DFT results

According to a collision-limit estimate on ωB97M(2)//PBE0-D3(BJ), the gas-phase reaction MoOCl4 → MoCl4 + O (remark: not checked against measurements) has an upper-bound log10 k(p→∞) at 200 °C, with k in s⁻¹ of -35.4, an upper-bound log10 k(p→∞) at 300 °C, with k in s⁻¹ of -26.2 and an upper-bound log10 k(p→∞) at 400 °C, with k in s⁻¹ of -19.7.